[DFT-PBEsol] Y2RuNi3P4 [P-4m2], As substituting for P (site 2 of 3), 1 in 16: D(E) averaged from about 0.4 eV below to about 0.4 eV above EF = 0.431 states/eV per atom
[BEEF-vdW] VPd6Cu5 [C2/m], Pt substituting for Cu (site 3 of 3), 1 in 15: D(E) averaged from about 0.4 eV below to about 0.4 eV above EF = 0.683 states/eV per atom
[DFT (r2SCAN)] tetragonal YC2 [I4/mmm]: D(E) averaged from about 0.4 eV below to about 0.4 eV above EF = 0.242 states/eV per atom
[LAK] RhMoZr2 [Fm-3m], neutral Mo on the Rh site, 32-atom supercell (remark: doubtful): D(E) averaged from about 0.4 eV below to about 0.4 eV above EF = 0.808 states/eV per atom
[v2-sregTM] Fe5Si [P2/m]: D(E) averaged from about 0.4 eV below to about 0.4 eV above EF = 0.783 states/eV per atom, near-EF spin polarization = 11.84 %, highest spin moment of any atom = 2.250 μB
[r2SCAN+SOC] La8AsSe4S3 [R-3m]: D(E) averaged from about 0.4 eV below to about 0.4 eV above EF = 0.501 states/eV per atom
[r2SCAN+SOC] Zn2Ca2SiGe [P-6m2], neutral missing Zn atom (next to 3 Si), 24-atom supercell: D(E) averaged from about 0.4 eV below to about 0.4 eV above EF = 0.234 states/eV per atom
[DFT (r2SCAN)] Cr2YbSi2 [I4/mmm], Zr incorporated on the Yb sublattice, 1/5 substitution (remark: doubtful: it relaxed to a cell whose proportions differ from the given one's by over 8%; 4f moments left out): D(E) averaged from about 0.4 eV below to about 0.4 eV above EF = 0.464 states/eV per atom, near-EF spin polarization = -4.91 %, total spin magnetic moment of the cell = 31.54 μB, highest spin moment of any atom = 3.364 μB
[DFT-PBEsol] VAgK2Cl6 [P-3m1], neutral missing K atom, 30-atom supercell: D(E) averaged from about 0.4 eV below to about 0.4 eV above EF = 0.422 states/eV per atom, near-EF spin polarization = 98.48 %, total spin magnetic moment of the cell = 5 μB, highest spin moment of any atom = 1.556 μB
[r2SCAN+SOC] Zn2SrBa [R3m], neutral Ba on the Sr site, 28-atom supercell: D(E) averaged from about 0.4 eV below to about 0.4 eV above EF = 0.936 states/eV per atom
[hybrid DFT (HSE06)] Ir7V [Fm-3m], neutral vanadium on the Ir site (next to 10 Ir and 2 V), 32-atom supercell: D(E) averaged from about 0.4 eV below to about 0.4 eV above EF = 0.640 states/eV per atom
[DFT-PBEsol] AuPt3Sr2As4 [P-4m2], neutral Sr on the Pt site (4-fold site), 40-atom supercell: D(E) averaged from about 0.4 eV below to about 0.4 eV above EF = 0.322 states/eV per atom
[hybrid DFT (HSE06)] AlAg [Fd-3m], Zn incorporated on the Al sublattice, 1/16 substitution: D(E) averaged from about 0.4 eV below to about 0.4 eV above EF = 0.313 states/eV per atom
[DFT (r2SCAN)] PtCo3Fe2 [P-3m1], neutral missing Co atom (14-fold site), 36-atom supercell: D(E) averaged from about 0.4 eV below to about 0.4 eV above EF = 0.691 states/eV per atom, near-EF spin polarization = -61.54 %, total spin magnetic moment of the cell = 70.36 μB, highest spin moment of any atom = 3.132 μB
[DFT-PBEsol] Cu3Si [C2/m], In incorporated on the Si sublattice, 1/8 substitution: D(E) averaged from about 0.4 eV below to about 0.4 eV above EF = 0.299 states/eV per atom
[DFT (r2SCAN)] Pd7NiY2P4 [C2/m], distant pair: D(E) averaged from about 0.4 eV below to about 0.4 eV above EF = 0.394 states/eV per atom, defect pairing energy (negative when pairing is favourable) = -0.078 eV